Simulation summary

At the rev-vdW-DF2 level, the band of the Si-O stretch of OH bonded to Si (mixed with the bend of OH bonded to Si; motion of the slab's own bonds; 5 modes per cell) at the reacting site before the step Y-O-H* + HfCl4 → Y-O-HfCl3* + HCl (earlier: YCp3 binds at O-H and loses Cp as CpH, then H2O replaces the grafted group's Cp with OH, releasing CpH (twice)) on α-cristobalite SiO2(101) with 4.9 single silanols per nm² (1.6 nm² cell) (remark: one OH had gained or lost an atom beforehand, which the equation doesn't show) shows a mean length of the stretching bonds of 1.645 Å. According to PBEsol, the band of the antisymmetric Si-N stretch of N bonded to Hf and two Si (one mode per cell) at the reacting site before the step N-HfCl2(NH2)* + NH3 → N-HfCl(NH2)2* + HCl (earlier: HfCl4 binds at N-H and loses Cl as HCl, then NH3 replaces the grafted group's Cl with NH2, releasing HCl) on (0001) surface of β-Si$_3$N$_4$ bearing 6.0 NH$_2$ and 6.0 NH per square nanometer (1.5 nm² cell) has a mean length of the stretching bonds of 1.700 Å. According to rev-vdW-DF2, the band of the Hf-O stretch of OH bonded to two Hf (the lower in wavenumber of 2 such; one mode per cell) at the reacting site after the step O-HfCl3* + H2O → O-HfCl2(OH)* + HCl (earlier: HfCl4 binds at O-H and loses Cl as HCl) on hydroxyl-terminated monoclinic HfO$_2$(-111) with 2.3 terminal and 2.3 bridged OH per nm² (1.3 nm² cell) (remark: the product may have lower forms) has a mean length of the stretching bonds of 2.161 Å. At the PBEsol level, the band of the Ta-Cl stretch of Cl bonded to Mo and Ta (mixed with the symmetric Mo-Cl stretch of Cl bonded to three Mo; one mode per cell) at the reacting site after the step TaCl5 → TaCl4* + Cl* on clean Mo(110) surface (1.1 nm² cell) (remark: the product may have lower forms) shows a mean length of the stretching bonds of 2.409 Å. At the PBEsol level, the band of the C-H stretch of CH3 bonded to N (the 5th highest in wavenumber of 7 such; 2 modes per cell) at the reacting site after the step Ta(NMe2)5 → Ta(NMe2)4* + NMe2* on bare Ru(0001) (1.0 nm² cell) (remark: another conformer than in r2SCAN+rVV10; the product may have lower forms) shows a mean length of the stretching bonds of 1.119 Å. According to PBEsol, the band of the As-H stretch of AsH2 bonded to Si (the lower in wavenumber of 2 such; one mode per cell) at the reacting site after the step AsH3(g) → AsH2* + H* (at the two atoms of one dimer (bare Si and bare C)) on clean Si(001)-2×1 (2.4 nm² cell) (remark: the product may have lower forms) has a mean length of the stretching bonds of 1.540 Å. According to PBEsol, the band of the Al-O stretch of OH bonded to two Al and Mo (mixed with the bend of OH bonded to two Al and Mo; antisymmetric Mo-O stretch of O bonded to two Al and Mo; one mode per cell) at the reacting site before the step O-H* + (O)2MoF4* → (O)3MoF3* + HF (earlier: MoF6 binds at O-H and loses F as HF, then the grafted group loses F as HF to another O-H) on hydroxyl-covered (0001) face of alpha-Al$_2$O$_3$ with 15.3 bridged OH groups/nm² (1.4 nm² cell) has a mean length of the stretching bonds of 1.844 Å. According to PBEsol, the band of the antisymmetric N-C stretch of CH3 bonded to N (3 modes per cell) at the reacting site after the step O-H* + Hf(NMe2)4 → O-Hf(NMe2)3* + HNMe2 on AlN(10-10) with all Al on-top sites singly occupied by OH and all N on-top sites by H (0.9 nm² cell) (remark: the product may have lower forms) has a mean length of the stretching bonds of 1.443 Å.